Calculated properties

| Crystal | Symmetry | System | Functional | Remark | Result |
|---|---|---|---|---|---|
| orthorhombic Hf0.5Zr0.5O2(100) on amorphous SiO2 | - | O atom (bonded to 1 O at 1.45 Å, 1 Al at 1.98 Å and 1 Zr at 2.07 Å; bonded to the added Al; 1.6 Å into the orthorhombic Hf0.5Zr0.5O2 from the interface) at an O vacancy with 2 Al in place of Hf and Zr beside it (charge +2; 1.2 Å into the orthorhombic Hf0.5Zr0.5O2 from the interface) in a stack | HSE06 ΔSCF | atoms' shifts narrowly missed their lab check; one small model of the interface; the alloy is an ordered stand-in | ΔBE (O 1s, same atom, with defect minus without) 3.64 eV |
| cubic boron nitride | - | Be substituting for B paired with S substituting for N (Be_B–S_N), charge 0, atom: S with 3 B at 1.77 Å and 1 Be at 1.85 Å, part of the defect | r2SCAN ΔSCF | such values missed their lab check, which had only other elements | S 2p XPS chemical shift vs. S on the N site (q = +1) -1.45 eV; initial-state contribution to the S 2p core-level shift relative to substitutional S on the N site in charge state +1 -1.56 eV; final-state contribution to the S 2p core-level shift relative to S on the N site in charge state +1 0.11 eV |
| additional manganese atom in the amorphous HfSiO4 matrix | - | Fermi level at mid-gap | r2SCAN+rVV10 on r2SCAN geometries | not checked against measurements; a learned potential made the glass | preferred charge state 2 e |
| the reaction Cu(hfac)2* → Cu(hfac)* + hfac* on Al-terminated θ-CuAl2(001) precovered with 21.9 Cu per nm² | - | 1.83 nm² cell, hfac: hexafluoroacetylacetonate | RPBE//rev-vdW-DF2 | the surface itself rearranges; counts from the reactant's rearranged layer; the layer is metastable; only an estimate, as no saddle converged | ETS relative to the gas-phase reactant 0.24 eV |
| GaP (gallium phosphide) | F-43m | Li interstitial at the Ga-core Lomer dislocation, Burgers vector 1/2⟨110⟩, line along ⟨110⟩, glide plane (001), core structure: 5/7 ring, one defect per 15.4 Å of line | HSE06 on r2SCAN geometries | not checked against measurements; the crystal between the cell's cores is strongly sheared | equilibrium charge state q at the dislocation core for EF = E_VBM + Eg/2 1 e; most stable charge state in the bulk with the Fermi level at mid-gap 1 e |
| the gas-phase silylation Ru(acac)2(CO)2 + SiH2Cl2 → Ru(SiHCl2)(acac)(CO)2 + Hacac | - | Hacac: acetylacetone (enol), acac: acetylacetonate | transition-state theory with Eckart tunneling on ωB97M-V//ωB97X-D3(BJ) | not checked against measurements; part of the path wasn't followed, so the barrier may be higher | log10 of the ratio of reaction rate to collision rate at 100 °C in the high-pressure limit -17.8; log10 of the ratio of reaction rate to collision rate at 200 °C in the high-pressure limit -15.3; log10 of the ratio of reaction rate to collision rate at 300 °C in the high-pressure limit -13.7; log10 of the ratio of reaction rate to collision rate at 400 °C in the high-pressure limit -12.5 |
| reaction Rh(CH2CHCHCH2)(Cp)* → Rh(CH2CHCHCH2)* + (Cp)* on Rh(211) precovered with 7.3 CO per nm² | - | 1.78 nm² cell | harmonic transition-state theory on r2SCAN+rVV10//rev-vdW-DF2 | the same calculation in rev-vdW-DF2 missed its lab check on clean surfaces' barriers; DFT didn't follow the whole path; the slab's lower magnetic state isn't used; may be too fast, as any rise to the separated fragments isn't counted | log10 of the forward rate constant in s⁻¹ at 200 °C -6.1; log10 of the forward rate constant in s⁻¹ at 300 °C -2.8; log10 of the forward rate constant in s⁻¹ at 400 °C -0.4; log10 of the reactive sticking coefficient at 300 °C, neglecting site blocking by the layer 0.0 |
| alpha-quartz SiO2 | P3221 | Hf on Si's site next to interstitial Li, charge 0, spin 1/2, about C2 symmetry | DFT-HSE06 | this charge is never the stable one | total net spin on hafnium atoms 0.61 electrons; total net spin on lithium atoms 0.01 electrons; total net spin on oxygen atoms 0.36 electrons; total net spin on silicon atoms 0.02 electrons |
| reaction Ir(EtCp)(cod)* → Ir(cyclo[C(CHCH3)CHCHCHCH])(cod)* + H* on Ir(211) precovered with 7.7 NH per nm² | - | 1.82 nm² cell, cod: 1,5-cyclooctadiene | optB88-vdW//rev-vdW-DF2 | the same calculation in rev-vdW-DF2 missed its lab check on clean surfaces' barriers; an adsorbed state may be short-lived | transition-state energy relative to the adsorbed reactant 1.54 eV |
| amorphous indium-gallium oxide (1:5 In:Ga) | - | O atom (bonded to 1 In and 2 Ga; 2.82 Å from the defect) at an O vacancy (charge +2; the missing O was bonded to 1 In and 2 Ga; nearest metals Ga at 2.5 Å, In at 2.7 Å, In at 3.4 Å, Ga at 3.6 Å and Ga at 3.7 Å) | LAK on r2SCAN geometries | such values missed their lab check; a learned potential made the glass; includes a lasting rearrangement of the glass | ¹⁷O quadrupole coupling C_Q (eQV_zz/h) 4.85 MHz |
| gas-phase dissociative ionization e⁻ + GeCl2(OEt) → GeCl2⁺ + OEt + 2 e⁻ | - | - | CCSD(T)//ωB97X-D3(BJ) | not checked against measurements; a structure keeps a stray imaginary mode | thermodynamic threshold energy at 0 K 11.93 eV |
| rutile tin dioxide | P42/mnm | In substituting for Sn paired with Sb substituting for Sn (In_Sn–Sb_Sn), in its lowest form at each charge | DFT-r2SCAN | not checked against measurements | minimum principal component of the elastic dipole tensor for q = 0 (positive = expansive) 1.3 eV; P2 (q = 0), elastic dipole tensor eigenvalue with P1 ≤ P2 ≤ P3 (positive for expansion) 1.5 eV; maximum eigenvalue of the elastic dipole tensor Pij for q = 0 (positive = expansive) 2.2 eV |
| hydroxylated (-111) surface of monoclinic HfO2 with 2.3 terminal and 2.3 bridging OH groups per nm² | - | surface Hf atom (bonded to 6 O, and to F of the adsorbate; 1.9 Å below the adsorbate-free surface's top heavy atom) beside intact adsorbed CH2F2, coverage 0.76 per nm² | r2SCAN ΔSCF on r2SCAN+rVV10 geometries | its lab check passed, but had no case like this; its calibration, in a metal, may not carry over; less sure for a transition metal in a compound | Hf 4f7/2 BE (vs. E_vac of the adsorbate-free surface, one-point calibration to experiment) 21.56 eV |
| Ti(CH3)Cl3·CH3CH(CH3)OH adduct preceding gas-phase protolysis to Ti(CH3CH(CH3)O)(CH3)Cl2 and HCl | - | singlet | r2SCAN-D4//ωB97X-D3(BJ) | not checked against measurements | ΔH(298 K) relative to separated reactants -49.1 kJ mol⁻¹ |
| the reaction SiCl4* → SiCl3* + Cl* on Ni-terminated δ-Ni2Si(100) (axes b < a < c) precovered with 3.8 SiCl per nm² | - | 1.05 nm² cell | harmonic transition-state theory on rev-vdW-DF2 | this method missed its lab check on clean surfaces' barriers; any barrier to entering the layer is left out; the saddle is mainly another motion than the bond's breaking | log10 of the reactive sticking coefficient at 300 °C, neglecting site blocking by the layer -0.3 |
| adsorbate-free Ta(110) surface | - | ordered monolayer of the carboxylic acid C3H6O2 (R-COOH → RCOO* + ½ H2, R = ethyl), 3.72 molecules per nm², 2 per cell | r2SCAN+rVV10 on rev-vdW-DF2 geometries | this kind of calculation missed its lab check; such changes were mostly too negative; a carboxylate has bent over, and binds through its carbon too | ΔWF upon coating -1.55 eV |
| Al2Ti | Cmmm | O interstitial defect paired with the Al vacancy (O_i–V_Al), vacancy on the 2b Al site, with the a axis shorter than b | RPBE + defect scattering theory | not checked against measurements | direction-averaged residual resistivity per atomic percent in the dilute limit 33.2 μΩ cm per at.% |
| H-saturated Si(100)-2×1 (two H per dimer, one on each Si) | - | those unreacted Si-H bonds that were held in place (7 per cell) around the step Si-H* + HfCl4 → Si-Cl* + HfHCl3, 1.2 nm² cell | finite-field PBEsol | not checked against measurements; each bond is taken as a local mode | summed IR stretch intensity (before the step, E ⊥ surface) 95 km/mol |
| SrF2(111) | - | reaction Sr* + F* + Hdmae(g) → Sr(dmae)* + HF(g) (dmae = 2-dimethylaminoethoxide) at a top Sr atom (originally bonded to 7 F), 1.29 nm² cell | RPBE//r2SCAN+rVV10 | not checked against measurements | reaction energy ΔE for taking up the ligand 1.03 eV |
| β-silicon nitride | - | As substituting for N (As_N), 6h N site, charge -2, As relaxed off the site, no free-carrier scattering, 1e20 defects/cm³, averaged over directions | r2SCAN + T-matrix and Boltzmann transport | this method missed its lab check on dopants that give free carriers; the defect's scattering is probably a little low; may not be converged in the phonon mesh; this method makes the pure crystal's conductivity far too high | lattice thermal conductivity at room temperature with defect scattering from force-constant changes only 88.8 W/(m K) |
| amorphous gallium-zinc oxide (2:1 Ga:Zn) | - | Ga atom (bonded to 4 O; 3.09 Å from the defect) at an O vacancy holding one H (charge -1; as H on metal; the missing O was bonded to 3 Ga; nearest metals Ga at 1.7 Å, Ga at 1.8 Å, Ga at 2.2 Å, Zn at 2.9 Å and Ga at 3.1 Å) | LAK on r2SCAN geometries | such values missed their lab check; a learned potential made the glass; metals trap two of the electrons | ⁷¹Ga C_Q -8.6 MHz |
| SiC | F-43m | O on C's site at the Si core of the Lomer edge dislocation, Burgers vector 1/2⟨110⟩, line along ⟨110⟩, glide plane (001), core structure: 5/7 ring, one defect per 12.3 Å of line | HSE06 on r2SCAN geometries | the same calculation in r2SCAN missed its lab check in Si; the crystal between the cell's cores is strongly sheared | segregation energy to the dislocation with EF at VBM + 0.34 eV, sign chosen so that positive means attraction 1.52 eV; segregation energy to the dislocation with EF at VBM + 2.18 eV, sign chosen so that positive means attraction 2.08 eV |
| ZnO (zinc oxide) | - | Re substituting for Zn (Re_Zn), charge +3, spin 1, about C3v symmetry, nucleus: O with 1 Re at 1.86 Å and 3 Zn at 2.12 to 2.23 Å, 1.86 Å from the atom with the most spin, mean of 3 alike | r2SCAN on HSE06 geometries | in a test radical the isotropic part was over 25% off the all-electron value | ¹⁷O A_iso -6.92 MHz; anisotropic ¹⁷O hyperfine coupling constant b (A∥ = a + 2b) -7.70 MHz |
| InMe3 adsorbed on InP(100)-(2×2), ending in P dimers with one H each | - | coverage 0.72 per nm², intact | r2SCAN+rVV10 | at best metastable, as a reacted form is lower in r2SCAN+rVV10 | surface preparation energy (distortion to the adsorption geometry) 0.08 eV; molecular deformation energy on adsorption 0.13 eV; interaction energy (E_int) of the distorted fragments, adsorbate and surface -1.22 eV; adsorption energy contribution from nonlocal vdW correlation -0.35 eV |
| HfZrO4 (HZO) | Pc | F substituting for O paired with Ti substituting for Hf (F_O–Ti_Hf), polar orthorhombic phase, Hf and Zr in alternate (001) planes, charge 0, spin 1/2, on the O site with 2 Hf and 1 Zr at a mean 2.11 Å, about C1 symmetry, nucleus: O with 1 Hf at 2.02 Å, 1 Zr at 2.11 Å and 1 Ti at 2.12 Å, 2.12 Å from the atom with the most spin | PBEsol on HSE06 geometries | - | ¹⁷O A_iso 3.13 MHz; anisotropic ¹⁷O hyperfine coupling constant b (A∥ = a + 2b) -2.02 MHz; CQ(¹⁷O) 1.54 MHz; Voronoi spin population of the atom 0.019 electrons |
| wurtzite GaN with 16.7% In on the cation sublattice | - | (0001) film at +1% biaxial strain, one quasi-random Ga40In8N48 cell, uniform polarization reversal through the layered hexagonal structure | DFT-r2SCAN | not checked against measurements | switching barrier Eb 498.4 meV per formula unit; end-point energy difference of the switching path (final minus initial) at fixed dopant arrangement 0.1 meV per formula unit; c-axis spontaneous polarization, half the polarization change on switching 124.3 μC cm⁻² |
| In at the fcc Cu Σ19(331)[1-10] symmetric tilt grain boundary | - | most stable site, one solute atom per 1.11 nm² | DFT-r2SCAN | - | closest In-Cu separation at the solute atom 2.47 angstrom; net Bader charge of the In solute 0.46 e; Voronoi volume VV of solute In 14.3 Å3 |
| BaF2(111) | - | reaction Ba* + 2 F* + NH3(g) → Ba vacancy + BaF2(NH3)(g) at a top Ba atom (originally bonded to 7 F), 1.48 nm² cell | r2SCAN+rVV10 | not checked against measurements | energy change of the overall reaction per etched atom 5.29 eV |
| Ir(PF3)4 + HCl abstraction channel of the gas-phase Cl + IrH(PF3)4 reaction | - | - | ωB97M-V//ωB97X-D3(BJ) | this method missed its lab check on transition metals' reaction enthalpies; strong spin-orbit coupling is left out | ΔH_rxn at 298 K -79.6 kJ mol⁻¹; reaction free energy ΔG at 100 °C and 1 bar -89.9 kJ mol⁻¹; reaction free energy ΔG at 200 °C and 1 bar -92.5 kJ mol⁻¹; reaction free energy ΔG at 300 °C and 1 bar -95.0 kJ mol⁻¹; reaction free energy ΔG at 400 °C and 1 bar -97.4 kJ mol⁻¹ |
| amorphous indium-zinc oxide (1:2 In:Zn) | - | O atom (bonded to 2 In and 2 Zn; 3.57 Å from the defect) at an O vacancy with one H 2.4 Å away (charge -1; as H on metal; the missing O was bonded to 2 In and 2 Zn; the metals nearest to the vacant site are In at 1.8 Å, Zn at 2.2 Å, In at 2.4 Å, Zn at 2.4 Å and Zn at 3.5 Å) | DFT-r2SCAN | not checked against measurements; a learned potential made the glass; it may ionize in a larger cell; metals trap two of the electrons, and in HSE06 such forms are almost never as stable as charge +1; without the cell's charged background, about 0.2 eV higher per unit of positive charge; with the core hole its sign may differ | O 1s binding energy shift in the initial-state approximation, relative to the O mean in the pristine film 0.14 eV; O 1s binding energy shift without final-state effects, relative to the same atom in the absence of the defect -0.06 eV |
| In2O3 with an amorphous structure | - | In atom (with a share of the trapped electrons; neighbours O at 2.09, 2.14, 2.21 and 2.22 Å; nearest metal In at 3.16 Å; 4.34 Å from the defect) at interstitial H (charge -1; as a hydroxyl; nearest metals In at 2.5 Å, In at 2.7 Å, In at 2.8 Å, In at 2.9 Å and In at 2.9 Å) | HSE06 on r2SCAN geometries | such values missed their lab check, which had only other elements; a learned potential made the glass; it may ionize in a larger cell; metals trap two of the electrons, and in HSE06 such forms are almost never as stable as charge +1; includes a lasting rearrangement of the glass | ¹¹⁵In C_Q 235 MHz; quadrupolar asymmetry parameter ηQ 0.30 |
| the 180° domain wall on (21-30) in wurtzite CuI | - | an IDB* with a kink every 2½ cells, whose step moves those kinks | DFT-r2SCAN | not checked against measurements; the functionals may have ended in unlike forms of the wall | domain wall energy 29.8 mJ/m² |